DFT results

ZrCdMg<sub>2</sub> (space group P4/mmm) by DFT (r2SCAN) => volume 21.3 Å³ per atom
C4H4I2ZnN2 (space group Imma), at 6 GPa by HSE06+D3(BJ) => calculated smallest direct gap 2.077 eV, hole mass (harmonic mean over directions) 0.432 m_e
Hg<sub>4</sub>Zn<sub>2</sub>S<sub>3</sub>Te<sub>3</sub> (space group P3m1) by Stillinger-Weber (force field) => volume 27.4 Å³ per atom
AuPd4 (space group R-3m) by hybrid DFT (HSE06) => density of states within about 0.2 eV of the Fermi level 1.083 states/eV per atom, energy relative to the I4/mmm structure 11.45 meV/atom